Simulation summary

Compound; Case; Functional; Remark; Result
bare W(110); "surface W atom (bonded to 10 W, and to O of the adsorbate; 0.1 Å above the adsorbate-free surface's top heavy atom; one of 2 alike) beside intact adsorbed CoCp(CO)2, coverage 0.88 per nm²"; r²SCAN+rVV10; at best metastable, as a reacted form is lower; "shortest bond length W-W 2.69 Å; longest bond length W-W 3.25 Å; bond length W-O (to the adsorbate) 2.31 Å"
a-In-Zn-O (cation ratio In:Zn = 1:5); "O atom (bonded to 1 In and 3 Zn; 2.68 Å from the defect) at interstitial H (charge +1; as a hydroxyl; nearest metals Zn at 2.4 Å, Zn at 2.5 Å, Zn at 2.5 Å, Zn at 2.6 Å and Zn at 2.6 Å)"; LAK on r²SCAN geometries; "such values missed their lab check; a learned potential made the glass; includes a lasting rearrangement of the glass"; quadrupole coupling C_Q of ¹⁷O 4.12 MHz
reaction MoO2(acac)2(g) + Al(CH3)3(g) → Mo(s) + Al(acac)(CH3)2(g) + 1/2 CH3C(O)CHCCH2(g) + 7/2 HCHO(g); acac: acetylacetonate; RPBE//rev-vdW-DF2; this method missed its lab check, putting depositions too far uphill; "electronic reaction energy 3.59 eV; reaction free energy with each gas at 1 bar (200 °C) 1.07 eV; reaction free energy with each gas at 1 bar (300 °C) 0.60 eV; reaction free energy with each gas at 1 bar (400 °C) 0.15 eV"
cassiterite (stannic oxide); zinc replacing tin (Zn_Sn), charge -1, spin 1/2, about Cs symmetry, nucleus: Sn with 6 O at 2.02 to 2.09 Å, 4.82 Å from the atom with the most spin, mean of 2 alike; hybrid DFT (HSE06); -; net spin on the atom (in its Voronoi cell) 0.000 electrons
clean GaP(110); reaction Zn (adatom) + Ga (top layer) → Zn (top layer) + Ga (adatom) (incorporation of an adatom), 1.25 nm² cell; r²SCAN+rVV10; -; "mean length of the Zn atom's bonds to the host (as an adatom) 2.46 Å; mean length of the Zn atom's bonds to the host (in the top layer) 2.35 Å"
α-gallium(III) nitride; manganese–lithium complex (Mn_Ga–Liᵢ), charge 0, spin 5/2, about Cs symmetry, nucleus: Ga with 4 N at 1.90 to 2.02 Å and 1 Li at 2.33 Å, 3.42 Å from the atom with the most spin, mean of 2 alike; hybrid DFT (HSE06); -; "quadrupole coupling eQVzz/h of ⁶⁹Ga 24.7 MHz; field-gradient asymmetry η 0.80; net spin on the atom (in its Voronoi cell) 0.008 electrons; net s spin on the atom (in its PAW sphere) 0.003 electrons; net p spin on the atom (in its PAW sphere) 0.004 electrons; net d spin on the atom (in its PAW sphere) 0.002 electrons"
adatom of vanadium on free-standing monolayer 2H-MoS2; -; r²SCAN+rVV10; not checked against measurements; formation energy when neutral (from bcc V) 2.46 eV
interface-adjacent H interstitial in the SiO₂/GaN(11̄00) heterostructure; depth of 3.3 Å in amorphous SiO₂ from interface 1, 1 O neighbor(s) in charge state +1, 1 Si neighbor(s) in charge state -1; HISS; "one site in one model; its depth differs with its charge; the same calculation in HSE06 missed its lab check"; transition level above valence band of GaN (+1/-1) 3.65 eV